DFT results

| Compound | Symmetry | Case | Theory | Remark | ΔE_sub [eV] |
|---|---|---|---|---|---|
| Au2CuIn | I-4m2 | Pb substituting for In, 1 in 9 | BEEF-vdW | doubtful: it includes the strain energy of another functional's geometry | 0.72 |
| TiRuFeAl | F-43m | Os substituting for Ru, 1 in 8 | vdW-DF-cx | doubtful: it includes the strain energy of another functional's geometry | 0.24 |
| La2Ir4CuP3 | P-4m2 | Ca substituting for La, 1 in 6 | MACE-MPA-0 (machine-learned potential) | - | 0.90 |
| Ca8As5Se | I-4 | Si at the As position (site 1 of 2), 1/10 substitution | r²SCAN+SOC | doubtful: it includes the strain energy of another functional's geometry | 2.69 |
| BaWO4 | C2/c | Sb substituting for W, 1 in 4 | DFT (r2SCAN) | doubtful | 6.68 |
| Zn5Se4Te | Cm | Fe at the Zn position (next to 3 Se and 1 Te), 1/15 substitution | r²SCAN+rVV10 | - | 1.26 |
| Ga6NP2As3 | Pm | S at the N position, 1/4 substitution | r²SCAN+rVV10 | - | -1.82 |
| Sn4Cu3PdLa2 | C222 | Al at the Sn position (site 2 of 3), 1/12 substitution | DFT-PBEsol | - | 0.03 |